HSE06+D3 predicts that BiSbSe3 in Pnma has a heat of formation of -0.35 eV per atom.
DD-r2SCANH with spin-orbit coupling predicts that ordered Mg0.25Hg0.75S in P-43m has a calculated bandgap of 1.53 eV.
r2SCAN meta-GGA gives BFePt in Cmcm (remark: the magnetic order is undecided) a net magnetization of 0.00 μB/atom.
HSE06, as a correction to r2SCAN+rVV10 predicts that CsMg4SbTe3(0001) in P-3m1 (remark: about 2.4 eV more on a face of like energy) has a HSE06 ionization potential of 1.47 eV and a hybrid-functional (HSE06) electron affinity at the most stable facet of -0.23 eV.